DFT results

tetragonal MnCoZn$_4$ (P4/mmm) (-2% uniaxial deformation along [100]) was studied in vdW-DF2, where its net moment equals 0.4 μB/atom.

tetragonal Ta$_5$Fe (P4/mmm) (-2.4% (100) biaxial strain) was studied in r²SCAN, where its net moment equals 0.1 μB/atom.

Within HSE, rhombohedral Cu$_2$MoBr$_6$ (R$\bar{3}$) is found to have a net moment of 0.2 μB/atom.

Within r2SCAN+SOC, paramontroseite VO$_2$ (-2% (001) biaxial strain) is found to have a net moment of 0.3 μB/atom.

Within DFT-LDA, tetragonal CoPt$_2$Pd (P4/mmm) is found to have a net moment of 0.7 μB/atom.

Within HSE, Ba3Ti2S6 (I4/mmm) (-0.5% biaxial strain in the (001) plane) (remark: doubtful: the run may have ended in a false, metastable or unconverged electronic or spin state) is found to have a net moment of 0.1 μB/atom.

Within HSE, BaSrFe2S6 (Fm-3m) is found to have a net moment of 0.9 μB/atom.

hexagonal Cr$_3$N (P$\bar{6}$m2) was studied in HISS, where its net moment equals 1.8 μB/atom.